| Compound | Space group | Theory | net magnetic moment μ [μB/atom] |
|---|---|---|---|
| AlSr₃As₃ | Cmce | PBEsol | 0.00 |
| Cu₃PbO₆ | Cmmm | r2SCAN | 0.00 |
| AgLaBaTe₃ | Pnma | r²SCAN+rVV10 | 0.00 |
| Al₂Ga₉Y₃ | Immm | r2SCAN | 0.00 |
| Cs3TaO4 | Pnma | r2SCAN | 0.00 |
| AuSiP | R3m | r2SCAN | 0.00 |
| In₁₅PdIr₃₂B₃₂ | C2/m | r2SCAN | 0.00 |
| Ti2MoPb | P4/mmm | r2SCAN | 0.00 |